Computed values

[GGA-PBEsol] TiO₂:Mg,H (rutile, 1 Mg_Ti + 2 H_i in 16 f.u.), lowest-energy arrangement identified, unstressed, P1, a ≤ b in the ideal rutile setting, single-domain constant-strain response at 0 K (remark: the same calculation in r2SCAN+rVV10 missed its lab check; the rutile cell can't hold a distortion that may lower it; a very soft mode makes the permittivity uncertain along one axis; functionals disagree over twofold along one direction; functionals disagree on whether it's polar; the cell is polar, so this may be a frozen ferroelectric's response; undoped rutile TiO2 comes out much too soft): mean static relative permittivity = 362, a-axis static dielectric constant = 133, εb(0) = 182, static k value in the c direction = 770
[r²SCAN] polar o-phase Hf₀.₅Zr₀.₅O₂ (Pca2_1) doped with Mg on 3.12% of cation sites, with 1.56% of the O sites vacant for charge compensation and a further 3.12% vacant uncompensated, zero external stress, random alloy modelled by one Zr₁₆Hf₁₅MgO₆₁ SQS (remark: not checked against measurements): mean strain-clamped static permittivity, electronic plus ionic = 24.7, mean optical dielectric constant = 5.14, static k value along the long a-axis at fixed strain = 21.0, εb at fixed strain (static) = 26.3, static dielectric constant along the polar c axis at fixed strain = 26.9
[r2SCAN+rVV10 with PBEsol's Born charges and ε∞] perovskite KNbO3, (001) film at +3% biaxial strain, space group Amm2, pseudocubic axes a ≤ b, single domain at 0 K and fixed strain (remark: this method missed its lab check; the cell is polar, so this may be a frozen ferroelectric's response): mean static relative permittivity = 30.4, out-of-plane static κ = 58.9, a-axis static dielectric constant = 16.1, εb(0) = 16.1, static k value in the c direction = 58.9
[GGA-PBEsol] HfO₂:Al,F (P21/c monoclinic) with 6.25% cation-site Al and 3.12% anion-site F, zero external stress, random alloy modelled by one Hf₃₀Al₂O₆₂F₂ SQS: mean strain-clamped static permittivity, electronic plus ionic = 18.1, lowest principal low-frequency permittivity at constant strain, electronic plus ionic = 14.9, ε2^S (static, ε1^S ≤ ε2^S ≤ ε3^S, principal values) = 19.0, largest principal static dielectric constant at fixed strain = 20.4
[GGA-PBEsol] tetragonal (P42/nmc) Hf0.5Zr0.5O2 with Al on 9.38% of the cation sites and P on 9.38% of the cation sites, stress-free, one quasi-random Hf13Zr13Al3P3O64 cell (remark: the same calculation in r2SCAN+rVV10 missed its lab check; the tetragonal cell is distorted, and is tetragonal only on average): mean strain-clamped static permittivity, electronic plus ionic = 26.2, lowest principal low-frequency permittivity at constant strain, electronic plus ionic = 20.3, ε2^S (static, ε1^S ≤ ε2^S ≤ ε3^S, principal values) = 27.2, largest principal static dielectric constant at fixed strain = 31.2
[r2SCAN+rVV10] ferroelectric orthorhombic (Pca2_1) ZrO₂ with 3.12% uncompensated oxygen vacancies (per O site), (001) film, biaxial misfit strain 0%, Zr₃₂O₆₂ computational cell (remark: not checked against measurements): mean strain-clamped static permittivity, electronic plus ionic = 25.0, κ along the surface normal of the film (static, fixed strain) = 26.5, mean optical dielectric constant = 5.51, static k value along the long a-axis at fixed strain = 21.8, εb at fixed strain (static) = 26.7, static dielectric constant along the polar c axis at fixed strain = 26.5
[GGA-PBEsol] polar orthorhombic (Pca21) ZrO₂ with Si on 6.25% of the cation sites, (111) epitaxial film, +1% biaxial strain, alloy modeled by one Zr₃₀Si₂O₆₄ SQS (remark: not checked against measurements): mean strain-clamped static permittivity, electronic plus ionic = 28.3, κ along the surface normal of the film (static, fixed strain) = 29.2, mean optical dielectric constant = 5.36, static k value along the long a-axis at fixed strain = 21.4, εb at fixed strain (static) = 31.5, static dielectric constant along the polar c axis at fixed strain = 32.1
[r2SCAN+rVV10 with PBEsol's Born charges and ε∞] rutile TiO2 with 1 Sn for Ti in 8 formula units, (110) film clamped to the lattice of RuO2, space group C2/m, the ideal rutile cell's axes a ≤ b, single domain at 0 K and fixed strain (remark: this method missed its lab check; a very soft mode makes the permittivity uncertain normal to the film; functionals disagree on whether it's polar; undoped rutile TiO2 comes out much too soft): mean static relative permittivity = 640, out-of-plane static κ = 650, a-axis static dielectric constant = 487, εb(0) = 487, static k value in the c direction = 940
[r2SCAN+rVV10 with PBEsol's Born charges and ε∞] perovskite cell of 8 SrTiO₃ units with 7 of its titanium atoms replaced by tin, single stress-free SQS, space group P-1, pseudocubic axes a ≤ b ≤ c, single-domain response at 0 K and constant strain (remark: this method missed its lab check; omits the quantum motion that keeps real SrTiO3 non-polar): mean static relative permittivity = 20.5, a-axis static dielectric constant = 20.6, εb(0) = 20.8, static k value in the c direction = 20.2
[GGA-PBEsol] Ruddlesden-Popper phase Sr₃Ti₂O₇, (001) film biaxially strained by 0%, I4/mmm structure, indexed on the parent RP cell with a ≤ b, single domain, clamped at constant strain, 0 K (remark: the same calculation in r2SCAN+rVV10 missed its lab check): mean static relative permittivity = 139, out-of-plane static κ = 29.4, a-axis static dielectric constant = 194, εb(0) = 194, static k value in the c direction = 29.4
[GGA-PBEsol] TiO₂ (anatase, 8 f.u.) with Bi on 1 of the Ti sites and F on 1 of the O sites, most stable configuration found, cell and ions fully relaxed, P1 symmetry, ideal anatase axes (a ≤ b), single-domain response at fixed strain, T = 0 K (remark: the same calculation in r2SCAN+rVV10 missed its lab check; functionals give different space groups; the cell is polar, so this may be a frozen ferroelectric's response): mean static relative permittivity = 64.3, a-axis static dielectric constant = 43.8, εb(0) = 119, static k value in the c direction = 30.6
[GGA-PBEsol] polar Pca2₁ ZrO₂ containing In on 6.25% of cation sites together with compensating O-site vacancies on 1.56% of O sites, (111) epitaxial film, +2% biaxial strain, alloy modeled by one Zr₃₀In₂O₆₃ SQS (remark: not checked against measurements): mean strain-clamped static permittivity, electronic plus ionic = 29.3, κ along the surface normal of the film (static, fixed strain) = 27.7, mean optical dielectric constant = 5.45, static k value along the long a-axis at fixed strain = 23.4, εb at fixed strain (static) = 31.3, static dielectric constant along the polar c axis at fixed strain = 33.3
[HSE] ZrO₂ (polar orthorhombic, No. 29) doped with Ta on 3.12% of cation sites and N on 1.56% of anion sites, zero external stress, random alloy modelled by one Zr₃₁TaO₆₃N SQS: mean strain-clamped static permittivity, electronic plus ionic = 25.1, static k value along the long a-axis at fixed strain = 21.1, εb at fixed strain (static) = 27.1, static dielectric constant along the polar c axis at fixed strain = 27.3
[DFT-LDA] P42/nmc tetragonal Hf₀.₅Zr₀.₅O₂, Y on 6.25% of cation sites, compensating O vacancies on 1.56% of O sites, polar-phase (001) in-plane lattice, ε∥ = -1%, this phase in its lowest-energy epitaxial orientation, single quasirandom Hf₁₅Zr₁₅Y₂O₆₃ supercell (remark: the same calculation in r2SCAN+rVV10 missed its lab check): mean strain-clamped static permittivity, electronic plus ionic = 38.3, ε⊥ at constant strain (4-fold axis in-plane) = 47.3, lowest principal low-frequency permittivity at constant strain, electronic plus ionic = 21.6, ε2^S (static, ε1^S ≤ ε2^S ≤ ε3^S, principal values) = 44.7, largest principal static dielectric constant at fixed strain = 48.7
[HSE] ZrO₂ in the tetragonal P42/nmc structure with Ga replacing 6.25% of the cations and F replacing 3.12% of the anions, zero external stress, random alloy modelled by one Zr₃₀Ga₂O₆₂F₂ SQS (remark: the same calculation in r2SCAN+rVV10 missed its lab check; the tetragonal cell is distorted, and is tetragonal only on average): mean strain-clamped static permittivity, electronic plus ionic = 36.0, lowest principal low-frequency permittivity at constant strain, electronic plus ionic = 17.3, ε2^S (static, ε1^S ≤ ε2^S ≤ ε3^S, principal values) = 25.2, largest principal static dielectric constant at fixed strain = 65.5
[r2SCAN+rVV10] monoclinic (P21/c) HfO2, clamped to the polar phase's (101) plane at +3% biaxial strain, in its own lowest orientation (remark: not checked against measurements): mean strain-clamped static permittivity, electronic plus ionic = 17.4, static permittivity normal to the film (at fixed strain, with its long axis at about 45° to the film's normal, its twofold axis in the film's plane and the normal within its obtuse angle) = 19.0, mean optical dielectric constant = 4.69, lowest principal low-frequency permittivity at constant strain, electronic plus ionic = 14.7, ε2^S (static, ε1^S ≤ ε2^S ≤ ε3^S, principal values) = 17.8, largest principal static dielectric constant at fixed strain = 19.9
[r2SCAN+rVV10] Sc+Nb co-substituted HfO₂ with the tetragonal P42/nmc structure (cation-site fractions: 3.12% Sc, 3.12% Nb), zero external stress, random alloy modelled by one Hf₃₀ScNbO₆₄ SQS (remark: this method missed its lab check; functionals disagree widely): mean strain-clamped static permittivity, electronic plus ionic = 79.1, lowest principal low-frequency permittivity at constant strain, electronic plus ionic = 17.3, ε2^S (static, ε1^S ≤ ε2^S ≤ ε3^S, principal values) = 109.2, largest principal static dielectric constant at fixed strain = 110.7
[r2SCAN+rVV10] polar Pca2₁ ZrO₂ containing Ba on 3.12% of cation sites together with compensating O-site vacancies on 1.56% of O sites, (111) epitaxial film, -1% biaxial strain, alloy modeled by one Zr₃₁BaO₆₃ SQS (remark: not checked against measurements): mean strain-clamped static permittivity, electronic plus ionic = 24.6, κ along the surface normal of the film (static, fixed strain) = 25.4, mean optical dielectric constant = 5.04, static k value along the long a-axis at fixed strain = 21.3, εb at fixed strain (static) = 25.2, static dielectric constant along the polar c axis at fixed strain = 27.2
[GGA-PBEsol] (Mg, La) co-substituted perovskite CaTiO₃ (1 Mg on Ti sites and 2 La on Ca sites per 8 formula units), minimum-energy configuration among those sampled, fully optimized, P1 symmetry, a ≤ b ≤ c in pseudocubic notation, monodomain, clamped-cell response at 0 K (remark: the same calculation in r2SCAN+rVV10 missed its lab check; the perovskite cell's tilts and polarity may come from its cation order; functionals disagree on how polar it is; the cell is polar, so this may be a frozen ferroelectric's response; r2SCAN+rVV10 overestimates undoped CaTiO3's permittivity): mean static relative permittivity = 122, a-axis static dielectric constant = 198, εb(0) = 86.6, static k value in the c direction = 81.8
[r2SCAN+rVV10] HfO₂ in the tetragonal P42/nmc structure with Al replacing 12.5% of the cations and F replacing 6.25% of the anions, zero external stress, random alloy modelled by one Hf₂₈Al₄O₆₀F₄ SQS (remark: this method missed its lab check; the tetragonal cell is distorted, and is tetragonal only on average; the cell is held, and may deform if free; functionals disagree widely): mean strain-clamped static permittivity, electronic plus ionic = 33.3, lowest principal low-frequency permittivity at constant strain, electronic plus ionic = 17.7, ε2^S (static, ε1^S ≤ ε2^S ≤ ε3^S, principal values) = 39.8, largest principal static dielectric constant at fixed strain = 42.4
[r²SCAN] monoclinic P21/c Hf₀.₅Zr₀.₅O₂ with 6.25% cation-site Lu doping and 1.56% of O sites vacant for charge compensation, zero external stress, random alloy modelled by one Hf₁₅Zr₁₅Lu₂O₆₃ SQS: mean strain-clamped static permittivity, electronic plus ionic = 18.6, lowest principal low-frequency permittivity at constant strain, electronic plus ionic = 15.6, ε2^S (static, ε1^S ≤ ε2^S ≤ ε3^S, principal values) = 19.4, largest principal static dielectric constant at fixed strain = 20.7
[r²SCAN] monoclinic (P21/c) HfO2 with Sr on 6.25% of the cation sites and compensating vacancies on 3.12% of the O sites, clamped to the polar phase's (111) plane at 0% biaxial strain, in its own lowest orientation, one quasi-random Hf30Sr2O62 cell (remark: not checked against measurements; the monoclinic phase is strongly distorted): mean strain-clamped static permittivity, electronic plus ionic = 22.7, static permittivity normal to the film at fixed strain, with its long axis at about 55° to the film's normal, its twofold axis at about 55° to the film's normal and the normal within its acute angle = 19.1, mean optical dielectric constant = 4.42, lowest principal low-frequency permittivity at constant strain, electronic plus ionic = 16.8, ε2^S (static, ε1^S ≤ ε2^S ≤ ε3^S, principal values) = 21.5, largest principal static dielectric constant at fixed strain = 29.7
[GGA-PBEsol] polar Pca2₁ Hf₀.₅Zr₀.₅O₂ containing Gd on 18.8% of cation sites together with compensating O-site vacancies on 4.69% of O sites, zero external stress, random alloy modelled by one Hf₁₃Zr₁₃Gd₆O₆₁ SQS (remark: the polar phase is strongly distorted; a more distorted form of the stress-free polar phase is lower): mean strain-clamped static permittivity, electronic plus ionic = 26.9, static k value along the long a-axis at fixed strain = 22.6, εb at fixed strain (static) = 26.1, static dielectric constant along the polar c axis at fixed strain = 32.2
[DFT-LDA] Si-doped t-Hf₀.₅Zr₀.₅O₂ (P42/nmc) with 6.25% cation substitution and 1.56% of O sites vacant, the vacancies left uncompensated, zero external stress, random alloy modelled by one Hf₁₅Zr₁₅Si₂O₆₃ SQS (remark: the same calculation in r2SCAN+rVV10 missed its lab check; the tetragonal cell is distorted, and is tetragonal only on average; the cell is held, and may deform if free): mean strain-clamped static permittivity, electronic plus ionic = 48.6, lowest principal low-frequency permittivity at constant strain, electronic plus ionic = 20.5, ε2^S (static, ε1^S ≤ ε2^S ≤ ε3^S, principal values) = 40.2, largest principal static dielectric constant at fixed strain = 85.0